amorphous InGaZnO4, O atom (bonded to 2 In and 2 Zn; 2.95 Å from the defect) at interstitial H (charge -1; as a hydroxyl; nearest metals Zn at 2.4 Å, Ga at 2.4 Å, Zn at 2.7 Å, In at 3.1 Å and In at 3.3 Å) by LAK on r2SCAN geometries (remark: such values missed their lab check; a learned potential made the glass; metals trap two of the electrons, and in HSE06 such forms are almost never as stable as charge +1; includes a lasting rearrangement of the glass) => quadrupole coupling C_Q of ¹⁷O -2.65 MHz
interstitial hydrogen near the interface between SiO2 and Si(111), 2.5 Å on the Si side of interface 2, coordinated by 2 Si at charge +1 and by 1 Si at charge -1 by TASK (remark: one site in one model; the same calculation in HSE06 missed its lab check) => transition level above valence band of Si (+1/-1) 0.62 eV
Cl segregated to the Σ75 (3 -4 0)/(2 -11 10) asymmetric grain boundary (52.2°) in fcc Cu, lowest-energy configuration from the search, coverage 2.09 nm⁻² by r2SCAN + Landauer transport (remark: this method missed its lab check on pure metals' clean boundaries; the solute changed the boundary's structure) => specific resistance added to the clean boundary's 0.234 fΩ m², specific resistance 0.430 fΩ m², mean electron reflection probability 33.4 %, Landauer conductance per area 0.7775 ×10¹⁵ S/m²
an isolated pair of neutral Se and Rh atoms, lowest electronic state found, the interaction energy over the bare nuclei's repulsion by scalar-relativistic r2SCAN (remark: not checked against measurements) => screening function (1.3 Å apart) 0.00227, screening function (1.4 Å apart) 0.00143, screening function (1.5 Å apart) 0.000844, screening function (1.6 Å apart) 0.000436, screening function (1.8 Å apart) -5.12e-05, screening function (2 Å apart) -0.000268